Computed values

1. Au2I4BrCl (Pm), on the lattice of Cu2I4BrCl: DFT-HSE06 calculated Eg^dir 1.867 eV
2. BiInCl6 (R-3, no. 148): vdW-DF-cx electron band mass 1.15 m0
3. NaLiCoS2 (Cm, no. 8): DFT-r2SCAN density 2.881 g cm⁻³, average nearest-neighbor distance 2.414 angstrom, unit cell dimension a 6.758 angstrom, b 3.911 angstrom, unit-cell parameter c 6.673 angstrom, cell angle beta (conventional cell) 90.07 °
4. Al7P5As2 (R3m, no. 160): MACE-MPA-0 (machine-learned potential) Voigt–Reuss–Hill shear modulus 41.11 GPa, Young's modulus (Voigt–Reuss–Hill average) 107.3 GPa, elastic constant C11 156.4 GPa, elastic constant C12 64.34 GPa, elastic constant C13 53.88 GPa, elastic constant C33 170.3 GPa
5. In3CuAl3Ge2 (P-62m): DFT-PBEsol DOS within ~0.2 eV of EF 0.432 states/eV per atom
6. ScCu3P2 (P-3m1, no. 164): PET-OMat-S (machine-learned potential) (remark: without LO-TO splitting) highest phonon wavenumber at q = 0 (without LO–TO splitting) 302 cm^-1
7. calcium hexafluorotitanate (CaTiF6) (Fm-3m, no. 225), +2% equibiaxial strain in (001): DFT-r2SCAN (remark: doubtful) mh* (harmonic average over directions) 5.189 m0
8. YbFe2Ge2 (I4/mmm, no. 139), spins antiparallel between neighbouring (110) planes: DFT-r2SCAN ΔE relative to the FM-initialized calculation 74.65 meV per Fe atom